| formula | space group | system | theory | remark | formation enthalpy [eV] |
|---|---|---|---|---|---|
| manganese diselenide (MnSe₂) | Pa3̄ | neutral Mn vacancy defect, Mn-rich case, periodic cell with 24 atoms | DFT (r2SCAN) | doubtful: it includes the strain energy of another functional's geometry | 0.7 |
| C₂GeSi₉ | P1 | neutral C vacancy defect (site 1 of 2), 24-site supercell, all Δμ = 0 relative to the elemental phases | optB88-vdW | doubtful: it includes the strain energy of another functional's geometry | 0.3 |
| rhombohedral elemental antimony | - | neutral B interstitial defect, 32-site supercell, all Δμ = 0 relative to the elemental phases | DFT-PBE | - | 2.7 |
| Cd₃MgTe₆Zn₂ | P3m1 | neutral Zn vacancy defect (site 2 of 2), 36-site supercell, all Δμ = 0 relative to the elemental phases | DFT-PBEsol | - | 2.4 |
| CdPbSe₂ | P3m1 | neutral Se vacancy defect (site 2 of 4), 32-site supercell, all Δμ = 0 relative to the elemental phases | DFT (LDA) | - | 2.2 |
| BaO₂Sr | C2/m | neutral Sr on the Ba site, biaxially strained by -3.6% in the (112̄0) plane ({110} in cubic notation), cell of 36 atoms, elemental reference states | DFT-PBEsol | - | -0.5 |
| Hg6S3Se2Te | P3m1 | neutral S-on-Se antisite (site 1 of 2), 36-atom cell, from the pure elements | DFT-PBE | - | 0.2 |
| indium(II) telluride (InTe) | R3m | neutral In vacancy defect (site 1 of 2), in-plane strain: +1.2% biaxial, plane: (0001), cell size: 28 atoms, μ_In at the In-rich limit | SCAN | doubtful: it includes the strain energy of another functional's geometry | 1.8 |